First-principles data

| Crystal | Space group | Case | Theory | Atomic volume [Å³/atom] |
|---|---|---|---|---|
| LiNbIrAl | P-42m | biaxially strained by +1.6% in the (100) plane | PET-MAD-S 1.6 (machine-learned potential) | 14.8 |